1. (101)-oriented alpha-cristobalite SiO2 with 4.9 Q3 Si-OH surface sites per nm², band of the Si-O stretch of OH bonded to Si (mixed with the bend of OH bonded to Si; motion of the slab's own bonds; the lower in wavenumber of 2 such; 2 modes per cell) at the reacting site before the step O-MoCl4* + BEt3 → O-MoEtCl3* + BEt2Cl (earlier: MoCl5 binds at O-H and loses Cl as HCl), simulation cell of 1.6 nm²: rev-vdW-DF2 (remark: not checked against measurements) infrared intensity I⊥ (per cell, field perpendicular to the surface plane) 18 km/mol